Computed values

transition-state theory on ωB97M-V//r2SCAN+rVV10 predicts that the reaction O-H* + Zr(NMe2)4 → O-Zr(NMe2)3* + HNMe2 (with further changes of bonds; Zr(NMe2)4 = tetrakis(dimethylamido)zirconium) on amorphous SiO2 film surface with an areal OH density of 4.1/nm² (1.45 nm² cell, gas at 10 Pa) (remark: not checked against measurements; an upper limit; one patch of a glass that a learned potential made; other bonds change too; the slab has a lower form) has an Ea,des of the gaseous product at 250 °C (Arrhenius) of 1.18 eV and a base-10 logarithm of the product desorption rate constant in s⁻¹ at 250 °C of 6.0.